DFT results

r2SCAN meta-GGA predicts that Mo4GaAlC2 (molybdenum gallium aluminum carbide) in P-6m2, #187 has a ratio of absorption cross-section to particle volume for a small sphere suspended in water at wavelengths of 400 to 700 nm of 13 μm²/μm³ and a ratio of absorption cross-section to particle volume for a small sphere suspended in water at wavelengths of 700 to 1350 nm of 4.2 μm²/μm³. r2SCAN meta-GGA predicts that the Y-Ru-In compound Y4Ru2In5 in P2/m, #10 has a λ at the reflectance dip of 410 nm and a dip reflectivity R_dip of 45 %. r2SCAN meta-GGA predicts that Al2IrO6 (aluminum iridium oxide) in P42/mnm, #136 has a bulk modulus B0 of 244 GPa. r²SCAN+U+rVV10 predicts that RbVI3 in P63cm has an average volume of rubidium atoms by Bader partitioning of 31.4 Å³, an average volume of vanadium atoms by Bader partitioning of 13.1 Å³ and an average volume of iodine atoms by Bader partitioning of 47.7 Å³. r2SCAN meta-GGA gives ordered Mg0.5Zn4.5Cu in P6/mmm, #191 a shear elastic modulus of 39.8 GPa, a modulus of elasticity of 104 GPa, a Poisson ratio of 0.31, a mass per unit volume of 7.16 g cm⁻³, an incompressibility K of 86.4 GPa and an A^U of 0.85. r2SCAN meta-GGA predicts that the W-Mo compound W2Mo in P-3m1, #164 has an average volume of tungsten atoms by Bader partitioning of 16.3 Å³ and an average volume of molybdenum atoms by Bader partitioning of 14.8 Å³. HSE06 hybrid DFT predicts that Ce3CmV4O16 in C222, #21 has a magnitude of the largest Cm magnetic moment within an atomic sphere of 6.49 μB and a magnitude of the largest Ce magnetic moment within atomic spheres of 0.94 μB. r²SCAN+rVV10 predicts that InGeTe3 in P21/m, #11 has an interband ε2 at 3 eV of 16 and an interband ε2 at 5 eV of 8.7. r2SCAN meta-GGA gives the Au-Zr-Al compound Au2ZrAl in Fm-3m, #225 a ratio of absorption cross-section to particle volume for a small sphere suspended in water at wavelengths of 400 to 700 nm of 16 μm²/μm³ and a ratio of absorption cross-section to particle volume for a small sphere suspended in water at wavelengths of 700 to 1350 nm of 5.7 μm²/μm³. r2SCAN meta-GGA predicts that the Rh-Pt-Zn compound RhPt5Zn4 in P4/mmm, #123 has a magnetization of 0.14 T and a spin polarization at EF of -15 %. r²SCAN+rVV10 predicts that CoSeCl in P3m1 has a theoretical energy band gap of 1.3 eV. r2SCAN meta-GGA predicts that the W-Mo compound WMo8 in I4/mmm, #139 has a W 5d partial density of states at the Fermi level per eV per W atom of 0.40 and a Mo 4d partial density of states at the Fermi level per eV per Mo atom of 0.50. r2SCAN meta-GGA gives vanadium antimonate in Pnna, #52 a Sb NQCC (absolute value) of 424 MHz and a Sb NQR frequency ν_NQR (highest line) of 125 MHz. r2SCAN meta-GGA predicts that the In-Sn compound In3Sn4 in I4/mmm, #139 has an interband ε2 at 3 eV of 6.0 and an interband ε2 at 5 eV of 1.3. r2SCAN meta-GGA gives PtAl4Ge (platinum aluminum germanide) in P4/mmm, #123 a formation energy from the elements of -0.5 eV/atom. r2SCAN meta-GGA gives Ag3CuF6 (silver copper fluoride) in P21/c, #14 a total magnetic moment per atom of 0.0 μB/atom. r²SCAN+rVV10 predicts that Rb3MgI5 (rubidium magnesium iodide) in I4/mcm, #140 has an average volume of rubidium atoms by Bader partitioning of 30.2 Å³, an average volume of magnesium atoms by Bader partitioning of 6.9 Å³ and an average volume of iodine atoms by Bader partitioning of 57.1 Å³. r²SCAN+rVV10 shifted to the HSE06 gap gives C16H6F4N4 in P21/c, #14 an index of refraction for b-polarized light (589 nm) of 1.67, a refractive index at 589 nm at 42° to the c axis of 1.71 and a n(589 nm) at 43° from the a axis of 2.59. r2SCAN meta-GGA predicts that HfZrRh2 in Cmcm has a width of the photon-energy range with hyperbolic dispersion of 0.00 eV and an average interband ε₂ between 800 and 2500 nm of 35. r2SCAN meta-GGA gives the Sc-Zr-Ni compound ScZr2Ni3 in P4/mmm, #123 a R(450 nm) of 40 %, a R(550 nm) of 43 %, a R(633 nm) of 44 % and a R(650 nm) of 45 %. r2SCAN meta-GGA gives MnPd3O8 (manganese palladium oxide) in R-3m, #166 a formation energy from the elements of -0.8 eV/atom. r2SCAN meta-GGA gives the Ba-Sr-Ca-Au compound Ba2SrCaAu in P4/mmm, #123 a R(450 nm) of 53 %, a R(550 nm) of 59 %, a R(633 nm) of 69 % and a R(650 nm) of 70 %. HSE06 hybrid DFT predicts that FeSr3SbO7 in I4mm, #107 has a theoretical energy band gap of 2.5 eV. r²SCAN+rVV10 gives AgBi in P21/m a shear elastic modulus of 17.3 GPa, a modulus of elasticity of 48.1 GPa, a Poisson ratio of 0.39, a mass per unit volume of 11 g cm⁻³, an incompressibility K of 74.0 GPa and an A^U of 1.1.